First-principles data

When a neutral native calcium interstitial in Ca2Pt3AlGe4 (space group P-4m2) (30 atoms per supercell, pure elements as reference) is calculated with DFT (PBEsol), the ΔE_f is 2.26 eV. When Ni6Sb (space group P4/mmm) is calculated with DFT (r2SCAN), the lattice parameter a is 3.494 Å and the c-axis lattice parameter is 7.236 Å. We ran DFT (r2SCAN) on a (1 1 0)-oriented Sr2AgBi surface (space group Fm-3m) (11.2 Å thick layer) and found that its mean nearest-neighbor separation is 3.389 Å, its extent of the slab's atomic coordinates along the surface normal is 8.532 Å and its smallest interatomic separation is 3.344 Å. When gold incorporated on the palladium sublattice in Mg2YPd (space group Cmcm) (1 of 6 replaced) is calculated with hybrid DFT (HSE06), the density of states within about 0.4 eV of the Fermi energy is 0.460 states/eV per atom.